First-principles data

HSE06 run on Mg₂Cd₅S₅Se₂ (R3m, No. 160) finished: me* = 0.27 m_e
MVS run on Ga5Al3Te3Se5 (P3m1), at 0.5 GPa finished: me* = 0.59 m_e